LaB2N3 (P6/mmm) by HSE06+D3 => calculated least direct gap 1.16 eV, density 3.66 g/cm³, energy above competing phases 451 meV/atom
ZrRhAs (F-43m) by r2SCAN+rVV10 => density 8.05 g/cm³, energy above competing phases 36 meV/atom, cohesive energy 6.10 eV/atom